Q: What does r²SCAN+rVV10 give for an unsupported 5-cation-layer HfO$_{2}$ (111) slab cleaved from the monoclinic P21/c phase (pristine surfaces, ε$_{biaxial}$ = +3%) (remark: not checked against measurements)?
A: The γ$_{surf}$ (mean of both faces, relative to the equally strained crystal) is 1.82 J m-2, the E − E$_{bulk}$(monoclinic P21/c, unstrained) is 649.2 meV per cation, the E$_{bulk}$(parent crystal, same strain) − E$_{bulk}$(monoclinic P21/c, unstrained) is 63.8 meV per cation and the abs(E$_{vac}$(top face) − E$_{vac}$(bottom face)) is 0.00 eV.

Q: What does LDA on r²SCAN+rVV10 geometries give for a free-standing (110) film of 3 cation layers cut from monoclinic (P21/c) ZrO2 (bare) (remark: not checked against measurements)?
A: The γ$_{surf}$ (mean of both faces) is 1.94 J m-2, the relative energy with the bulk monoclinic (P21/c) phase set to zero is 1557.3 meV per cation and the abs(E$_{vac}$(top face) − E$_{vac}$(bottom face)) is 0.10 eV.

Q: What does PBEsol on r²SCAN+rVV10 geometries give for an unsupported 8-cation-layer Hf$_{0.5}$Zr$_{0.5}$O$_{2}$ ($\bar{1}$01) slab cleaved from the monoclinic P21/c phase (Hf/Zr in alternate layers, double-sided adsorption, 5 H$_{2}$O per side, cell area 35 Å²) (remark: the same calculation in r2SCAN+rVV10 missed its lab check)?
A: The γ$_{surf}$ (mean of both faces, relative to the crystal and free H2O at 0 K) is -0.96 J m-2 and the E$_{ads}$ per H$_{2}$O on the clean slab (negative if exothermic) is -1.032 eV.